B$_2$CS in R3m (under 4.5 GPa) was studied in DFT (PBEsol), where its hole eff. mass (directional harmonic avg.) equals 0.380 m_e.
ordered Sn$_{0.75}$Ge$_{0.25}$O$_2$ in Pmmm ((001) in-plane biaxial strain of -1.5%) was studied in DFT (PBEsol), where its hole eff. mass (directional harmonic avg.) equals 1.526 m_e and its avg. in-plane stress (+ = tension) equals -9.025 GPa.
TiCl$_4$ in P2/c (keeping the ZrCl$_4$ lattice) was studied in optB88-vdW, where its hole eff. mass (directional harmonic avg.) equals 2.756 m_e.
MgCd$_3$Zn$_3$Se$_7$ in R3m ((0001) in-plane biaxial strain of +4.5%) was studied in DFT-LDA, where its hole eff. mass (directional harmonic avg.) equals 0.614 m_e, its E$_{strain}$ equals 29.61 meV per atom and its avg. in-plane stress (+ = tension) equals 4.062 GPa.
NaCuCdTe$_2$ in P$\bar{4}$m2 was studied in DFT (PBE), where its hole eff. mass (directional harmonic avg.) equals 0.154 m_e.
ZrSiC$_2$ in P3m1 was studied in RPBE, where its hole eff. mass (directional harmonic avg.) equals 0.827 m_e.
Within DFT-LDA, Al4P3As in I-42m (+1% biaxial strain in the (001) plane, other dimensions held) is found to have a hole eff. mass (directional harmonic avg.) of 0.343 m_e, an E$_{strain}$ of 2.407 meV per atom and an avg. in-plane stress (+ = tension) of 1.839 GPa.
Within DFT (PBE), GeSi$_2$O$_6$ in C2 (remark: doubtful) is found to have a hole eff. mass (directional harmonic avg.) of 3.640 m_e.
Within DFT (PBE), Sn$_3$Zr$_2$TiO$_9$ in Amm2 is found to have a hole eff. mass (directional harmonic avg.) of 0.525 m_e.
Cs$_5$RbI$_6$ in P$\bar{3}$m1 was studied in PBE+D3(BJ), where its hole eff. mass (directional harmonic avg.) equals 1.305 m_e.
ordered Ta$_{1.5}$Nb$_{0.5}$O$_5$ in Pm was studied in DFT-LDA (remark: doubtful), where its hole eff. mass (directional harmonic avg.) equals 4.949 m_e.
Pb2ZrSnO6 in P4/mmm was studied in WC (remark: doubtful), where its hole eff. mass (directional harmonic avg.) equals 1.661 m_e.
Within RPBE, Ba$_2$LaNbO$_6$ in C2/m (+2% biaxial (001) strain at constant perpendicular cell length) is found to have a hole eff. mass (directional harmonic avg.) of 2.250 m_e.
MgCdHgSe$_3$ in P3m1 (+1.6% biaxial (11$\bar{2}$0) strain at constant perpendicular cell length) was studied in mBJ, where its hole eff. mass (directional harmonic avg.) equals 0.361 m_e.
In4TeSe2S in Cm was studied in DFT (r2SCAN), where its hole eff. mass (directional harmonic avg.) equals 0.336 m_e.
ordered Hf$_{0.5}$Zr$_{0.5}$Se$_2$ in P2$_1$/m ([100] axis strained uniaxially by -1%) was studied in DFT (r2SCAN) (remark: doubtful), where its hole eff. mass (directional harmonic avg.) equals 0.535 m_e.